{"formula": "W6PtAl", "sg": "#200", "xc": "AM05", "average volume per atom [Å³/atom]": 15.1}
{"formula": "TiSnS3Se", "sg": "#6", "xc": "rVV10", "average volume per atom [Å³/atom]": 22.7}
{"formula": "TiVN", "sg": "#129", "xc": "HSE06 hybrid DFT", "average volume per atom [Å³/atom]": 10.8}
{"formula": "HfZr2SiO8", "sg": "#121", "case": "pressurized to 15 GPa", "xc": "HSE06 hybrid DFT", "average volume per atom [Å³/atom]": 10.0}